Calculated properties

Task: estimate the PBEsol result for LiNbO2 (space group P63/mmc) (+1.5% uniaxial strain along [1-100]).
Answer: conduction-band effective mass 1.32 m₀

Task: estimate the r2SCAN+D4 result for C8H6Br4 (space group P-1) (remark: doubtful).
Answer: conduction-band effective mass 2.82 m₀

Task: estimate the LAK result for Al4As3Sb (space group R3m) (+2% uniaxial deformation along [0001]) (remark: doubtful).
Answer: conduction-band effective mass 0.35 m₀

Task: estimate the TASK result for Ga2Si2O7 (space group C2/m) (-1.2% uniaxial deformation along [001]).
Answer: conduction-band effective mass 0.45 m₀

Q: What does PBEsol give for Cs2MnF2Cl4 (space group I4/mmm)?
A: The conduction-band effective mass is 1.17 m₀.

Q: What does LAK give for PbNiC2O6 (space group R-3m) (external pressure of 7.5 GPa) (remark: doubtful)?
A: The conduction-band effective mass is 1.76 m₀.

Task: estimate the r2SCAN+D3(BJ) result for thiocarbamide (CH4N2S) (space group P21/c) (external pressure of 2 GPa).
Answer: conduction-band effective mass 0.90 m₀

Task: estimate the LDA result for Pb3SSeTe (space group P3m1) (remark: doubtful: the gap is so narrow that the bands may be inverted).
Answer: conduction-band effective mass 0.11 m₀

Q: What does PBEsol give for BaCaBiBr (space group R-3m) (-3% uniaxial deformation along [1-100]) (remark: doubtful)?
A: The conduction-band effective mass is 0.65 m₀.

Q: What does PBEsol give for a sheet of Pb2SeTe (on the lattice of Sn2SeTe)?
A: The conduction-band effective mass is 0.18 m₀.

Task: estimate the rVV10 result for C6H2F4O2 (space group P21/c) (at 1.5 GPa).
Answer: conduction-band effective mass 0.60 m₀

Task: estimate the mTASK result for C6H4N2O (space group P21/c) (external pressure of 2 GPa) (remark: doubtful).
Answer: conduction-band effective mass 4.49 m₀

Task: estimate the LDA result for CoCu3C6N6 (space group P-31m) (in the unit cell of CoAg3C6N6).
Answer: conduction-band effective mass 2.31 m₀

Task: estimate the PBEsol result for InAl4BN6 (space group Cm).
Answer: conduction-band effective mass 0.29 m₀

Q: What does r2SCAN+rVV10 give for HP-bismuth sesquioxide (space group P31c)?
A: The conduction-band effective mass is 0.32 m₀.

Q: What does r2SCAN+D3(BJ) give for HfO3 (space group Cmcm)?
A: The conduction-band effective mass is 0.96 m₀.

Task: estimate the LDA result for diyttrium triselenide (Y2Se3) (space group P-3m1).
Answer: conduction-band effective mass 0.37 m₀

Task: estimate the PBEsol result for BaCa2InO4F (space group I4/mcm).
Answer: conduction-band effective mass 0.45 m₀

Task: estimate the rev-vdW-DF2 result for ZrSnS2Se2 (space group P3m1) (+1.2% biaxial strain in the (0001) plane).
Answer: conduction-band effective mass 0.44 m₀

Q: What does r2SCAN give for Zn3AsCl3 (space group Pm)?
A: The conduction-band effective mass is 0.26 m₀.

Q: What does PBEsol give for Al3Sc2In2N7 (space group I4/mmm) ((001) biaxial strain, ε = -1.5%)?
A: The conduction-band effective mass is 0.24 m₀.

Q: What does r2SCAN give for Sr4Li3AgTe4F4 (space group I-42m)?
A: The conduction-band effective mass is 0.35 m₀.

Q: What does r2SCAN give for CsLiO8BrCl (space group R3m)?
A: The conduction-band effective mass is 0.95 m₀.

Task: estimate the LAK result for Cs2ScI5 (space group P4/mmm) (+0.75% uniaxial strain along [001]) (remark: doubtful).
Answer: conduction-band effective mass 2.78 m₀

Q: What does r2SCAN give for LiLuCl4 (space group I41/a) (+2.4% biaxial (100) strain at constant perpendicular cell length)?
A: The conduction-band effective mass is 1.99 m₀.

Task: estimate the PBEsol result for ZrGeO4 (space group I41/a) (-1% biaxial strain in the (001) plane).
Answer: conduction-band effective mass 0.87 m₀

Task: estimate the rev-vdW-DF2 result for PtSi2O4 (space group P21/c).
Answer: conduction-band effective mass 0.68 m₀

Q: What does PBEsol give for K2TeF2Cl4 (space group I4/mmm)?
A: The conduction-band effective mass is 0.74 m₀.

Task: estimate the PBEsol result for Mg2ZnO3 (space group I4/mmm) (-1% biaxial strain in the (100) plane).
Answer: conduction-band effective mass 0.29 m₀

Q: What does TASK give for PbZn2O3 (space group Immm) (external pressure of 2.5 GPa)?
A: The conduction-band effective mass is 0.82 m₀.

Task: estimate the PBEsol result for LaAuSe2 (space group Pc).
Answer: conduction-band effective mass 0.58 m₀

Task: estimate the HSE06+D3 result for AlGaS2 (space group Cm) (remark: doubtful).
Answer: conduction-band effective mass 0.50 m₀